## Ru3GeSi2 (P4/mmm, tetragonal)
PET-MAD-S 1.6 (machine-learned potential) results
formation enthalpy: -0.51 eV per atom